Calculated properties

[r2SCAN+rVV10] PbTiO3(001) thin-film capacitor (polar tetragonal P4mm phase) with TiN(001) electrodes at zero bias (short circuit), 17 cation planes thick, ending in TiO2, rock-salt TiN strained to fit the film, abrupt single-domain model, planes counted from the interface that the polarization points away from (remark: not checked against measurements; the electrode is strained by up to 8.1%): average cation charge from Bader analysis in cation layer 13 = 2.27 e, average cation charge from Bader analysis in cation layer 14 = 1.43 e, average cation charge from Bader analysis in cation layer 15 = 2.26 e, average cation charge from Bader analysis in cation layer 16 = 1.44 e, average cation charge from Bader analysis in cation layer 17 = 1.99 e
[r2SCAN+rVV10] short-circuited Pt(001)/PbTiO3(001)/Pt(001) capacitor with a tetragonal P4mm film, 17 cation planes thick, ending in TiO2, fcc Pt strained to fit the film, abrupt single-domain model, with Zr in place of all the outermost cations at its top interface, polarized toward the top interface, planes counted from the interface that the polarization points away from (remark: not checked against measurements): average cation charge from Bader analysis in cation layer 13 = 2.28 e, average cation charge from Bader analysis in cation layer 14 = 1.42 e, average cation charge from Bader analysis in cation layer 15 = 2.27 e, average cation charge from Bader analysis in cation layer 16 = 1.45 e, average cation charge from Bader analysis in cation layer 17 = 2.50 e
[r2SCAN+rVV10] a shorted capacitor of tetragonal (P4mm) BaTiO3 (001) between RuO2-ended SrRuO3(001) electrodes, 17 cation planes thick, ending in BaO, at -1% biaxial strain, cubic perovskite SrRuO3 strained to fit the film, abrupt single-domain model, planes counted from the interface that the polarization points away from (remark: not checked against measurements): average cation charge from Bader analysis in cation layer 13 = 1.56 e, average cation charge from Bader analysis in cation layer 14 = 2.30 e, average cation charge from Bader analysis in cation layer 15 = 1.56 e, average cation charge from Bader analysis in cation layer 16 = 2.28 e, average cation charge from Bader analysis in cation layer 17 = 1.56 e
[r2SCAN+rVV10] a shorted capacitor of tetragonal (P4mm) BaTiO3 (001) between Pd(001) electrodes, 16 cation planes thick, ending in TiO2 below and BaO above, fcc Pd strained to fit the film, abrupt single-domain model, polarized toward the top interface, reached by spontaneous reversal from the opposite polarity, planes counted from the interface that the polarization points away from (remark: not checked against measurements): average cation charge from Bader analysis in cation layer 13 = 2.28 e, average cation charge from Bader analysis in cation layer 14 = 1.57 e, average cation charge from Bader analysis in cation layer 15 = 2.27 e, average cation charge from Bader analysis in cation layer 16 = 1.51 e
[r2SCAN+rVV10] t-PbTiO3(001) (space group P4mm) between Rh-terminated RhAl(001) electrodes in short circuit, 17 cation planes thick, ending in PbO, CsCl-type RhAl strained to fit the film, abrupt single-domain model, planes counted from the interface that the polarization points away from (remark: not checked against measurements; the electrode is strained by up to 7.8%): average cation charge from Bader analysis in cation layer 13 = 1.43 e, average cation charge from Bader analysis in cation layer 14 = 2.29 e, average cation charge from Bader analysis in cation layer 15 = 1.43 e, average cation charge from Bader analysis in cation layer 16 = 2.29 e, average cation charge from Bader analysis in cation layer 17 = 1.06 e
[r2SCAN+rVV10] short-circuited Ir(001)/BaTiO3(001)/Ir(001) capacitor with a tetragonal P4mm film, 16 cation planes thick, ending in TiO2 below and BaO above, fcc Ir strained to fit the film, abrupt single-domain model, polarized away from the top interface, planes counted from the interface that the polarization points away from (remark: not checked against measurements): average cation charge from Bader analysis in cation layer 13 = 1.56 e, average cation charge from Bader analysis in cation layer 14 = 2.28 e, average cation charge from Bader analysis in cation layer 15 = 1.57 e, average cation charge from Bader analysis in cation layer 16 = 2.05 e
[r2SCAN+rVV10] short-circuited Cu(001)/PbTiO3(001)/Cu(001) capacitor with a tetragonal P4mm film, 17 cation planes thick, ending in PbO, fcc Cu strained to fit the film, abrupt single-domain model, planes counted from the interface that the polarization points away from (remark: not checked against measurements; the electrode is strained by up to 8.7%): average cation charge from Bader analysis in cation layer 13 = 1.43 e, average cation charge from Bader analysis in cation layer 14 = 2.31 e, average cation charge from Bader analysis in cation layer 15 = 1.43 e, average cation charge from Bader analysis in cation layer 16 = 2.30 e, average cation charge from Bader analysis in cation layer 17 = 1.05 e
[r2SCAN+rVV10] short-circuited Pd(001)/PbTiO3(001)/Pd(001) capacitor with a tetragonal P4mm film, 16 cation planes thick, ending in TiO2 below and PbO above, fcc Pd strained to fit the film, abrupt single-domain model, polarized toward the top interface, planes counted from the interface that the polarization points away from (remark: not checked against measurements): average cation charge from Bader analysis in cation layer 13 = 2.29 e, average cation charge from Bader analysis in cation layer 14 = 1.43 e, average cation charge from Bader analysis in cation layer 15 = 2.29 e, average cation charge from Bader analysis in cation layer 16 = 1.12 e